Simulation summary

| crystal | space group | system | method | result |
|---|---|---|---|---|
| YAgSe2 | C2/m | ε_biax = -1.5% in the (100) plane | PET-MAD-S 1.6 (machine-learned potential) | strain-induced change in total energy 3.255 meV/atom; average in-plane stress (tensile positive) -1.338 GPa |
| SrCaF4 | P4/mmm | -2% biaxial strain in the (001) plane | PET-OMAD-S (machine-learned potential) | strain-induced change in total energy 5.789 meV/atom; average in-plane stress (tensile positive) -3.272 GPa |
| Ag2ZnSiSe2Te2 | C2 | +2% axial strain in the [100] direction | DFT (PBEsol) | strain-induced change in total energy 1.269 meV/atom; longitudinal stress in uniaxial tension (+) or compression (−) 0.831 GPa |
| NiIn5 | I4/mcm | ε_biax = -1.5% in the (001) plane | PET-OMat-S (machine-learned potential) | strain-induced change in total energy 2.060 meV/atom; average in-plane stress (tensile positive) -0.968 GPa |
| Mg4Pt2Ag | R-3m | ε_biax = -2.4% in the (0001) plane | PET-OMat-S (machine-learned potential) | strain-induced change in total energy 10.34 meV/atom; average in-plane stress (tensile positive) -3.736 GPa |
| LaAuPb | P63mc | +1.5% shear strain between [1-100] and [0001] | DFT (PBEsol) | strain-induced change in total energy 0.804 meV/atom; σ_shear 0.652 GPa |
| BaZrN2 | R-3m | -1.6% biaxial strain in the (10-10) plane | MACE-MPA-0 (machine-learned potential) | strain-induced change in total energy 7.714 meV/atom; average in-plane stress (tensile positive) -4.943 GPa |
| Cd5Hg2Te7 | R3m | (0001)-plane biaxial strain: +3%, cell clamped out of plane | Stillinger-Weber (force field) | strain-induced change in total energy 18.14 meV/atom; average in-plane stress (tensile positive) 2.708 GPa |
| InAlAs2 | P3m1 | -2% biaxial strain in the (11-20) plane | DFT (PBEsol) | strain-induced change in total energy 7.754 meV/atom; average in-plane stress (tensile positive) -2.420 GPa |
| W4Mo3 | I4/mmm | +1% axial strain in the [110] direction | PET-MAD-S 1.6 (machine-learned potential) | strain-induced change in total energy 1.295 meV/atom; longitudinal stress in uniaxial tension (+) or compression (−) 2.672 GPa |
| CoAl3 | P63/mmc | +2.25% uniaxial strain along [0001] | MEAM (force field) | strain-induced change in total energy 3.891 meV/atom; longitudinal stress in uniaxial tension (+) or compression (−) 3.757 GPa |
| orthorhombic ZnSiN2 | - | under +5.4% shear between [100] and [010] | vdW-DF-cx | strain-induced change in total energy 11.46 meV/atom; σ_shear 6.555 GPa |